DFT results

formula & system & method & remark & thermodynamically stable charge state with EF at the valence band maximum of amorphous ZrO2 [e] & thermodynamically stable charge state for EF at the a-ZrO2 CBM [e] \\
\hline
oxygen vacancy (V_O) close to the interface between amorphous ZrO2 and amorphous Al2O3 & 0.9 Å from interface 1 on the amorphous Al2O3 side & DFT (r2SCAN) & one site in one model; shallow levels aren't counted; includes a wider rearrangement of the stack; a lower structure may be missing & 2 & 0.00 \\